Within DFT-r2SCAN, the (0001) facet of SrNi₃Ge₂ (space group P6₃/mmc) (outermost layer Sr, subsurface Ge) is found to have a WF of 3.42 eV. A dilute Mg substitutional on Ta (MgTa) in cubic tantalum nitride was studied in DFT-r2SCAN, where its ΔH_sol at saturation equals -1.10 eV and its solute misfit volume equals -3.6 Å³ per solute atom.